Calculated properties

We ran r2SCAN on HSE06 geometries on the point defect Ni_Al in aluminum nitride (charge -1, spin 1, about Cs symmetry, nucleus: Ni with 4 N at 2.01 to 2.03 Å, part of the defect and with the most spin) (remark: not checked against measurements) and found that its quadrupole coupling eQVzz/h of ⁶¹Ni is -28.7 MHz.